According to r2SCAN meta-GGA, La4MgZn2Al [R-3m] has a free-carrier plasma energy without interband screening of 3.17 eV, a lowest bare plasma energy over all polarisations of 3.03 eV, a lowest plasmon energy of 11.50 eV, a −ε1/ε2 at 633 nm of 0.16, a solar-weighted absorptance of an optically thick sample of 39 % and a visible light transmittance of a 10 nm film of 20 %.

At the r2SCAN meta-GGA level, GaIrTiSc [P4mm] shows a free-carrier plasma energy without interband screening of 3.49 eV, a lowest bare plasma energy over all polarisations of 3.32 eV, a lowest plasmon energy of 14.86 eV, a solar-weighted absorptance of an optically thick sample of 45 %, a visible light transmittance of a 10 nm film of 21 % and a hyperbolic bandwidth of 0.00 eV.

At the r2SCAN meta-GGA level, MgZn2-type Cd2Yb shows a free-carrier plasma energy without interband screening of 3.70 eV, a lowest bare plasma energy over all polarisations of 3.53 eV, a lowest plasmon energy of 11.01 eV, a −ε1/ε2 at 633 nm of 0.99, a solar-weighted absorptance of an optically thick sample of 28 % and a visible light transmittance of a 10 nm film of 29 %.

According to r2SCAN meta-GGA, Pd2ZnIn2 [P-3m1] has a free-carrier plasma energy without interband screening of 6.58 eV, a lowest bare plasma energy over all polarisations of 6.04 eV, a lowest plasmon energy of 12.35 eV, a −ε1/ε2 at 633 nm of 0.04, a solar-weighted absorptance of an optically thick sample of 36 % and a visible light transmittance of a 10 nm film of 31 %.

According to r2SCAN meta-GGA, Pd2LaCaP2 [P-3m1] has a free-carrier plasma energy without interband screening of 3.80 eV, a lowest bare plasma energy over all polarisations of 0.71 eV, a lowest plasmon energy of 14.06 eV, a solar-weighted absorptance of an optically thick sample of 54 %, a visible light transmittance of a 10 nm film of 44 % and a hyperbolic bandwidth of 0.91 eV.

At the r2SCAN meta-GGA level, Sc4Rh2Pd [R-3m] shows a free-carrier plasma energy without interband screening of 4.08 eV, a lowest plasmon energy of 10.79 eV, a −ε1/ε2 at 633 nm of 0.14, a solar-weighted absorptance of an optically thick sample of 45 %, a visible light transmittance of a 10 nm film of 31 % and a hyperbolic bandwidth of 0.00 eV.

According to r2SCAN meta-GGA, Sn2Ni7SiP2 [I4/mmm] has a free-carrier plasma energy without interband screening of 4.23 eV, a lowest bare plasma energy over all polarisations of 1.79 eV, a lowest plasmon energy of 17.90 eV, a −ε1/ε2 at 633 nm of 0.35, a solar-weighted absorptance of an optically thick sample of 34 % and a visible light transmittance of a 10 nm film of 20 %.

According to r2SCAN meta-GGA, Ga4PtNi3 [R3] has a free-carrier plasma energy without interband screening of 3.17 eV, a lowest plasmon energy of 17.68 eV, a solar-weighted absorptance of an optically thick sample of 45 %, a visible light transmittance of a 10 nm film of 20 %, a hyperbolic bandwidth of 0.00 eV and a ⟨ε2^inter⟩ (800–2500 nm) of 37.

According to r2SCAN meta-GGA, Ti5Ga4 [P63/mcm] has a free-carrier plasma energy without interband screening of 2.42 eV, a lowest bare plasma energy over all polarisations of 1.75 eV, a lowest plasmon energy of 17.44 eV, a −ε1/ε2 at 633 nm of 0.01, a solar-weighted absorptance of an optically thick sample of 45 % and a visible light transmittance of a 10 nm film of 27 %.

According to r2SCAN meta-GGA, Pt3Bi2Se2 [I213] has a free-carrier plasma energy without interband screening of 3.18 eV, a lowest plasmon energy of 18.71 eV, a solar-weighted absorptance of an optically thick sample of 47 %, a visible light transmittance of a 10 nm film of 26 % and a ⟨ε2^inter⟩ (800–2500 nm) of 33.

According to r2SCAN meta-GGA, Al7ZnLa2 [P-4m2] has a free-carrier plasma energy without interband screening of 4.36 eV, a lowest plasmon energy of 13.36 eV, a −ε1/ε2 at 633 nm of 0.04, a solar-weighted absorptance of an optically thick sample of 37 %, a visible light transmittance of a 10 nm film of 16 % and a hyperbolic bandwidth of 0.00 eV.

According to r2SCAN meta-GGA, InAu3Ag2 [Pmmn] has a free-carrier plasma energy without interband screening of 7.13 eV, a lowest bare plasma energy over all polarisations of 6.03 eV, a −ε1/ε2 at 633 nm of 2.7, a solar-weighted absorptance of an optically thick sample of 18 %, a visible light transmittance of a 10 nm film of 43 % and a hyperbolic bandwidth of 0.00 eV.